- CoIrAg (I4mm), on the lattice of CoNiAg: r2SCAN net magnetization 0.80 μ_B/atom
- Ti$_2$Ge (P6$_3$/mmc), on the lattice of Ti2Sn: LDA net magnetization 0.00 μ_B/atom
- Mn$_3$Ir (Pm-3n): HSE06 (remark: not the ground state) net magnetization 3.42 μ_B/atom
- CaPr$_2$S$_3$ (P-3m1), on the lattice of CaLu2S3: HSE03 net magnetization 0.68 μ_B/atom
- Ti$_2$Co (I4/mmm), at 2 GPa: r2SCAN+rVV10 net magnetization 0.18 μ_B/atom
- MnPb (P213): r2SCAN net magnetization 1.98 μ_B/atom
- SrCuO2 (P4/mmm), on the lattice of CaCuO2: PBEsol+D4 net magnetization 0.00 μ_B/atom
- L21 FeCo$_2$In: r2SCAN+rVV10 net magnetization 1.38 μ_B/atom
- pyrophanite (MnTiO3) (R-3): HSE06 net magnetization 0.00 μ_B/atom
- GdNiAs (P6$_3$/mmc): PBEsol+SOC net magnetization 2.35 μ_B/atom
- Ti$_2$Au$_3$ (P4/nmm): PBEsol net magnetization 0.06 μ_B/atom
- Sc$_3$VO$_4$Cl$_4$ (Fmm2): HSE06+D3(BJ) net magnetization 0.17 μ_B/atom